r2SCAN run on w-aluminum nitride, O–C defect pair (O(N)–C(N)), charge 0, atom: O with 4 Al at 1.93 to 2.03 Å, part of the defect finished: Bader charge of O (ground state) = -1.74 e
r2SCAN run on ordered Hf0.5Zr0.5O2 in Pc, no. 7, Sb at the Hf position, polar orthorhombic phase, Hf and Zr in alternate (001) planes, charge -1 finished: Bader charge of O (one atom 4.7 Å from the defect's centre) = -1.32 e